Computed values

* Gd3Y13O24 in C2: DFT-r2SCAN magnetisation 0.14 T